Calculated properties

## Pb2ZrSnO6 (#99), -1.2% uniaxial strain along [001]
PBEsol results
average Poisson strain: 0.319 %

## CaCo4O8 (#166), -1% uniaxial strain along [0001]
PBEsol results
average Poisson strain: 0.113 %

## TaNbC2 (#123), -0.75% uniaxial strain along [110]
r²SCAN results
average Poisson strain: 0.174 %

## ilmenite-type MnGeO3 (#148), +1% uniaxial strain along [0001]
PBEsol results
average Poisson strain: -0.247 %

## In2GaAlN4 (#156), +1.2% uniaxial strain along [0001]
PBEsol results
average Poisson strain: -0.305 %

## Ta3Nb3Ru2C4 (#164), +1% uniaxial strain along [1-100]
PBE results
average Poisson strain: -0.254 %

## CoZnTe2 (#160), +3% uniaxial strain along [1-100]
PBEsol results
average Poisson strain: -1.006 %

## MgGeN2 (#166), -1.6% uniaxial strain along [0001]
PBE results
average Poisson strain: 0.159 %

## CsPbBrCl2 (P4/mmm), +1.5% uniaxial strain along [001]
PBEsol results
average Poisson strain: -0.154 %

## In4Te2SeS (#156), +0.5% uniaxial strain along [11-20]
PBE+D3(BJ) results
average Poisson strain: -0.152 %

## α-MnTe, -3% uniaxial strain along [0001]
PBE results
average Poisson strain: 0.931 %

## 21R-SiC, +0.75% uniaxial strain along [1-100]
PBEsol results
average Poisson strain: -0.112 %